DFT results

SevenNet-0 (machine-learned potential) gives orthorhombic LaInAl [#62] an enthalpy of formation of -0.51 eV atom⁻¹.
PBEsol gives tetragonal ordered Sn0.2Ge0.8(101) surface [#88] (9.9 Å thick hydrogen-passivated film) an E_vac − E_CBM of 3.69 eV.
rev-vdW-DF2 gives a Mo atom occupying a W lattice site in tetragonal ZrWCoSi2 [#119] (1/5 substitution) (remark: doubtful: it includes the strain energy of another functional's geometry) an energy of substitution of -0.44 eV.
HSE06 gives tetragonal Zr2TiGa2(101) surface [#127] (film 8.3 angstroms in thickness) a mean density of states in a window of roughly ±0.2 eV centred on EF of 0.420 states/eV per atom, a spin polarisation near the Fermi level of -9.44 % and a largest atomic spin magnetic moment of 1.304 μB.
MS-PBEl predicts that a Hf atom occupying an Y lattice site (8-fold site) in orthorhombic Y3SbO7 [#63] (1/12 substitution) (remark: doubtful) has a net spin magnetization integrated over the cell of 0.000 μB and a largest atomic spin magnetic moment of 0.000 μB.
LDA gives rhombohedral Ti2NbMoC4(11-20) surface [#166] (film 7.7 angstroms in thickness) a mean density of states in a window of roughly ±0.2 eV centred on EF of 0.439 states/eV per atom.
HSE06+D3(BJ) predicts that a sheet of Pt3TeSe5 [R3] (1 layer) has a calculated minimum direct energy gap of 1.931 eV.
HISS predicts that rhombohedral Ba6IrPt(11-20) surface [#148] (film 11.4 angstroms in thickness) (remark: doubtful: it includes the strain energy of another functional's geometry) has a γ_surf of 0.44 J/m2.
HSE06 gives an As atom occupying a Te lattice site (site 1 of 3) in tetragonal ordered Hg0.2Zn0.8Te [#119] (1/25 substitution) (remark: doubtful: a missing or small moment may come from starting with too little spin, or none) a calculated largest gap near EF of 1.494 eV and a calculated E_gap (HOMO-LUMO) of 0.000 eV.
r2SCAN gives the (11-20) surface of In2Ga2P3As [P3m1] (10.1 Å film) an ionization potential of 5.35 eV.
PET-OMAD-S (machine-learned potential) gives triclinic In5AlAs4P2 [#1] a bulk modulus B0 of 59 GPa.
r2SCAN predicts that a S atom occupying a Se lattice site (3-fold site) in a sheet of arsenic triselenide (1/27 substitution) has a calculated largest gap near EF of 0.909 eV and a calculated E_gap (HOMO-LUMO) of 0.909 eV.